## elementary step CH<sub>3</sub>NH* + * → CH<sub>3</sub>N* + H* on Mo(111)
optB88-vdW//rev-vdW-DF2 results
remark: the same calculation in rev-vdW-DF2 missed its lab check
activation energy (E<sub>a</sub>) relative to the adsorbed reactant state: 1.04 eV

## reaction Rh(acac)3* → Rh(CH3C(O)CHC(CH2)O)(acac)2* + H* on Rh(111) precovered with 0.6 acac per nm², 1.57 nm² cell, acac: acetylacetonate
optB88-vdW//rev-vdW-DF2 results
remark: the same calculation in rev-vdW-DF2 missed its lab check on clean surfaces' barriers
activation energy (E<sub>a</sub>) relative to the adsorbed reactant state: 0.48 eV
E<sub>TS</sub>(covered) − E<sub>TS</sub>(clean), both relative to the gas phase: -0.16 eV

## the reaction RuOF* → RuO* + F* on Ru(0001) precovered with 13.8 Zn per nm², 1.02 nm² cell
optB88-vdW//rev-vdW-DF2 results
remark: the same calculation in rev-vdW-DF2 missed its lab check on clean surfaces' barriers
activation energy (E<sub>a</sub>) relative to the adsorbed reactant state: 0.15 eV
E<sub>TS</sub>(covered) − E<sub>TS</sub>(clean), both relative to the gas phase: -1.37 eV

## elementary step CH<sub>3</sub>C(O)CC(CH<sub>2</sub>)O* + * → CH<sub>3</sub>C(O)CC(CH)O* + H* on Ir(211)
optB88-vdW//rev-vdW-DF2 results
remark: the same calculation in rev-vdW-DF2 missed its lab check
activation energy (E<sub>a</sub>) relative to the adsorbed reactant state: 0.77 eV